a shorted capacitor of tetragonal (P4mm) PbZr0.5Ti0.5O3 (001) between Ni-ended NiAl(001) electrodes, 16 cation planes thick, ending in (Zr,Ti)O2 below and PbO above, ordered alloy, CsCl-type NiAl strained to fit the film, abrupt single-domain model, polarized away from the top interface, at the interface that the polarization points toward; r2SCAN+rVV10 (remark: not checked against measurements); distance from the film's outermost cations to the electrode's first plane: 1.76 Å; buckling of the electrode's first plane: 0.00 Å; Bader charge of the nearer half of the electrode: -0.46 e/nm²; mean Bader charge of the film's outermost O: -1.25 e; greatest height of the film's O beyond its outermost cations: -0.24 Å
short-circuited NbN(111)/Al₀.₈₆B₀.₁₄N(0001)/NbN(111) capacitor with a wurtzite film and N-terminated electrodes, 8 cation planes thick, ordered alloy with zigzag chains of the rarer cation, rock-salt NbN strained to fit the film, single domain, at the interface that the polarization points toward; r2SCAN+rVV10 (remark: not checked against measurements; an electrode reconstructed; an interface reacted; the film reconstructed here); distance from the film's outermost cations to the electrode's first plane: 1.66 Å; buckling of the electrode's first plane: 0.24 Å; Bader charge of the nearer half of the electrode: -7.83 e/nm²; mean Bader charge of the film's outermost N: -2.20 e; greatest height of the film's N beyond its outermost cations: 0.39 Å
MFM capacitor at V = 0 (film: Pca21 Hf₀.₅Zr₀.₅O₂ (001), both electrodes: TiN (111) with Ti termination), 8 cation planes thick, ordered alloy, rock-salt TiN strained to fit the film, abrupt single-domain model, polarization counted from cubic fluorite, with 1/2 O removed and 1/2 N added for each outermost cation at its top interface, polarized toward the top interface, at the interface that the polarization points away from; r2SCAN+rVV10 (remark: not checked against measurements; the film became distorted at an interface); distance from the film's outermost cations to the electrode's first plane: 2.77 Å; buckling of the electrode's first plane: 0.18 Å; Bader charge of the nearer half of the electrode: 6.07 e/nm²; mean Bader charge of the film's outermost O: -1.40 e; greatest height of the film's O beyond its outermost cations: 1.68 Å
short-circuited TiN(111)/Al₀.₆₇Sc₀.₃₃N(0001)/TiN(111) capacitor with a wurtzite film and Ti-terminated electrodes, 8 cation planes thick, ordered alloy with zigzag chains of the rarer cation, rock-salt TiN strained to fit the film, abrupt single-domain model, with Ta in place of the metal of the electrode's first plane at its top interface, polarized toward the top interface, at the interface that the polarization points away from; r2SCAN+rVV10 (remark: not checked against measurements; the electrode is strained by up to 5.6%); distance from the film's outermost cations to the electrode's first plane: 2.46 Å; buckling of the electrode's first plane: 0.07 Å; Bader charge of the nearer half of the electrode: 5.76 e/nm²; mean Bader charge of the film's outermost N: -2.18 e; greatest height of the film's N beyond its outermost cations: 0.87 Å
short-circuited Mo(110)/Hf₀.₅Zr₀.₅O₂(001)/Mo(110) capacitor with a polar Pca2_1 film, 8 cation planes thick, ordered alloy, bcc Mo strained to fit the film, abrupt single-domain model, polarization counted from cubic fluorite, with Zn in place of all the outermost cations and 1 O removed for each outermost cation at its top interface, polarized away from the top interface, at the interface that the polarization points toward; r2SCAN+rVV10 (remark: not checked against measurements; the film reconstructed here); distance from the film's outermost cations to the electrode's first plane: 2.59 Å; buckling of the electrode's first plane: 0.30 Å; Bader charge of the nearer half of the electrode: 0.50 e/nm²; mean Bader charge of the film's outermost O: -1.26 e; greatest height of the film's O beyond its outermost cations: 1.09 Å
a shorted capacitor of polar (Pca21) ZrO2 (001) between Ti-ended TiB2(0001) electrodes, 8 cation planes thick, AlB2-type TiB2 strained to fit the film, abrupt single-domain model, polarization counted from cubic fluorite, at the interface that the polarization points toward; r2SCAN+rVV10 (remark: not checked against measurements; the film became distorted at an interface; the film reconstructed here); distance from the film's outermost cations to the electrode's first plane: 2.66 Å; buckling of the electrode's first plane: 0.15 Å; Bader charge of the nearer half of the electrode: 5.66 e/nm²; mean Bader charge of the film's outermost O: -1.40 e; greatest height of the film's O beyond its outermost cations: 1.52 Å
short-circuited W(110)/Hf₀.₅Zr₀.₅O₂(001)/W(110) capacitor with a polar Pca2_1 film, 8 cation planes thick, ordered alloy, bcc W strained to fit the film, abrupt single-domain model, polarization counted from cubic fluorite, with Ti in place of the metal of the electrode's first plane at its top interface, polarized toward the top interface, at the interface that the polarization points away from; r2SCAN+rVV10 (remark: not checked against measurements); distance from the film's outermost cations to the electrode's first plane: 2.75 Å; buckling of the electrode's first plane: 0.23 Å; Bader charge of the nearer half of the electrode: 2.87 e/nm²; mean Bader charge of the film's outermost O: -1.26 e; greatest height of the film's O beyond its outermost cations: 1.44 Å
MFM capacitor at V = 0 (film: Pca21 Hf₀.₅Zr₀.₅O₂ (001), both electrodes: IrO₂ (100) with O termination), 8 cation planes thick, ordered alloy, rutile IrO2 strained to fit the film, abrupt single-domain model, polarization counted from cubic fluorite, with 1 O added for each outermost cation at its top interface, polarized away from the top interface, at the interface that the polarization points away from; r2SCAN+rVV10 (remark: not checked against measurements; the film became distorted at an interface; the film reconstructed here); distance from the film's outermost cations to the electrode's first plane: 2.19 Å; buckling of the electrode's first plane: 0.62 Å; Bader charge of the nearer half of the electrode: 1.33 e/nm²; mean Bader charge of the film's outermost O: -0.76 e; greatest height of the film's O beyond its outermost cations: 1.69 Å